Computed values

Y2CoNiO6 in R-3
functional: HSE06
calculated widest DOS gap near the Fermi level EF: 2.158 eV
calculated HOMO-LUMO gap: 2.158 eV
maximum spin magnetic moment on a single atom: 1.661 μ_B

Zr3Ni4Sb2As2 in Fmm2
functional: DD-PBE0
calculated widest DOS gap near the Fermi level EF: 0.701 eV
calculated HOMO-LUMO gap: 0.701 eV

monoclinic ZnWO4, Br incorporated on the O sublattice (3-fold site), substitution level 1/16
functional: HSE06
calculated widest DOS gap near the Fermi level EF: 2.507 eV
calculated HOMO-LUMO gap: 1.471 eV
net spin magnetic moment per cell: 1 μ_B
maximum spin magnetic moment on a single atom: 0.439 μ_B

Ga3BN3P in P3m1
functional: HISS
calculated widest DOS gap near the Fermi level EF: 2.041 eV
calculated HOMO-LUMO gap: 2.041 eV

CdHg4As2I4 in P21, neutral Hg-on-Cd antisite, 44-atom cell
functional: PBEsol
calculated widest DOS gap near the Fermi level EF: 0.679 eV
calculated HOMO-LUMO gap: 0.679 eV

Ag2ZnSnS4 in I-42m, Se incorporated on the S sublattice, substitution level 1/16
functional: HSE06
calculated widest DOS gap near the Fermi level EF: 1.306 eV
calculated HOMO-LUMO gap: 1.306 eV

InSiTe3 in P-31m, Rh incorporated on the In sublattice, substitution level 1/6
functional: DSH
calculated widest DOS gap near the Fermi level EF: 1.240 eV
calculated HOMO-LUMO gap: 1.240 eV

CaPdF4 in I4/mcm, Bi substituting for Ca, 1 in 4
functional: r²SCAN0
remark: doubtful
calculated widest DOS gap near the Fermi level EF: 1.693 eV

Cs2ThBr5I in I4mm, neutral Br vacancy (3-fold site), 36-atom cell
functional: LDA
calculated widest DOS gap near the Fermi level EF: 3.206 eV
calculated HOMO-LUMO gap: 0.308 eV

Na2BiInSe4 in P2/m, neutral vacant Na site (site 2 of 2), 32-atom supercell
functional: HSE06
calculated widest DOS gap near the Fermi level EF: 1.204 eV
calculated HOMO-LUMO gap: 0.000 eV

Zn3MoN4 in Pmn21, S substituting for N (site 2 of 3), 1 in 16
functional: HSE06
calculated widest DOS gap near the Fermi level EF: 1.645 eV
calculated HOMO-LUMO gap: 1.308 eV
net spin magnetic moment per cell: 1 μ_B
maximum spin magnetic moment on a single atom: 0.466 μ_B

CsNaSe in P4/nmm, neutral interstitial Se, 24-atom supercell
functional: HSE06
calculated widest DOS gap near the Fermi level EF: 2.972 eV
calculated HOMO-LUMO gap: 2.972 eV

LiTiP2O7 in P2_1, As incorporated on the P sublattice (site 2 of 2), substitution level 1/8
functional: B3LYP
remark: doubtful
calculated widest DOS gap near the Fermi level EF: 2.181 eV

CdZn2S2Te in Imm2, Br substituting for Te, 1 in 5
functional: PBEsol
remark: doubtful: it relaxed to a cell whose proportions differ from the given one's by over 8%
calculated widest DOS gap near the Fermi level EF: 0.790 eV
calculated HOMO-LUMO gap: 0.000 eV

Zr3GeO8 in Fmm2
functional: TASK
calculated widest DOS gap near the Fermi level EF: 5.323 eV
calculated HOMO-LUMO gap: 5.323 eV

Ba12Sr3P2Te13 in Fmm2, close dopant pair
functional: LDA
remark: doubtful: the moment doesn't fit the electron count, so bands are partly filled on this k-mesh
calculated widest DOS gap near the Fermi level EF: 1.596 eV
calculated HOMO-LUMO gap: 0.000 eV

LaPS in Pnma
functional: r²SCAN+D3(BJ)-ATM
calculated widest DOS gap near the Fermi level EF: 0.500 eV
calculated HOMO-LUMO gap: 0.500 eV

Rb2Pt3S4 in Fmmm
functional: OFR2
calculated widest DOS gap near the Fermi level EF: 1.427 eV
calculated HOMO-LUMO gap: 1.427 eV

Ta2O5 in Pmmn, Si incorporated on the O sublattice (site 1 of 3), 2.5% Si-doped
functional: r²SCAN+rVV10
calculated widest DOS gap near the Fermi level EF: 1.423 eV
calculated HOMO-LUMO gap: 0.583 eV
measured: undoped Ta2O5 (phase not stated): band gap = 4.0 eV (approximate)

Cd4SSe3 in Amm2, neutral Se interstitial, 32-atom cell
functional: HSE06
calculated widest DOS gap near the Fermi level EF: 1.475 eV
calculated HOMO-LUMO gap: 1.475 eV

CsCaInBr6 in P312
functional: HISS+SOC
calculated widest DOS gap near the Fermi level EF: 4.580 eV
calculated HOMO-LUMO gap: 4.580 eV

ZrGe2N4 in Cc
functional: HSE06
calculated widest DOS gap near the Fermi level EF: 2.702 eV
calculated HOMO-LUMO gap: 2.702 eV

Cu6TaNbSe8 in I-4m2
functional: DD-r²SCANH
calculated widest DOS gap near the Fermi level EF: 2.514 eV
calculated HOMO-LUMO gap: 2.514 eV

Ga7Te10 in R32, Zr incorporated on the Ga sublattice (site 1 of 3), substitution level 1/14
functional: TASK
calculated widest DOS gap near the Fermi level EF: 0.727 eV
calculated HOMO-LUMO gap: 0.000 eV

wurtzite BeO in P6_3mc, Si incorporated on the Be sublattice, substitution level 1/24
functional: DSH
remark: doubtful
calculated widest DOS gap near the Fermi level EF: 5.938 eV
measured: undoped BeO (P63mc): band gap = 10.59 eV (ground-state structure, not zinc-blende)

Cd5ZnS5Se in R3, Te substituting for S (site 3 of 3), 1 in 10
functional: rSCAN
calculated widest DOS gap near the Fermi level EF: 1.208 eV
calculated HOMO-LUMO gap: 1.208 eV

MgCu2SiSe4 in Pmn21, W substituting for Si, 12.5% W
functional: DD-r²SCANH
calculated widest DOS gap near the Fermi level EF: 1.944 eV
calculated HOMO-LUMO gap: 1.944 eV
net spin magnetic moment per cell: 2 μ_B
maximum spin magnetic moment on a single atom: 1.306 μ_B

rhombohedral Sb2Te3 in R-3m, Mn substituting for Sb, 1 in 14
functional: r²SCAN0
remark: doubtful
calculated widest DOS gap near the Fermi level EF: 0.625 eV
calculated HOMO-LUMO gap: 0.625 eV
measured: undoped Sb2Te3 (tetradymite, R-3m): band gap = 0.3 eV (298 K)

2H-WS2 in P6_3/mmc
functional: HSE06+D3(BJ)
calculated widest DOS gap near the Fermi level EF: 1.534 eV
calculated HOMO-LUMO gap: 1.534 eV
measured: band gap = 1.35 eV (indirect)

Cs2SiF6 in Fm-3m
functional: HSE06
calculated widest DOS gap near the Fermi level EF: 9.395 eV
calculated HOMO-LUMO gap: 9.395 eV

BeZnGe2N4 in I-4, Ga incorporated on the Ge sublattice (site 2 of 2), substitution level 1/10
functional: r²SCAN+rVV10
calculated widest DOS gap near the Fermi level EF: 2.915 eV
calculated HOMO-LUMO gap: 0.000 eV

Pb2STe in Pmc2_1, Bi incorporated on the Pb sublattice (6-fold site), substitution level 1/16
functional: HSE06
calculated widest DOS gap near the Fermi level EF: 0.210 eV
calculated HOMO-LUMO gap: 0.000 eV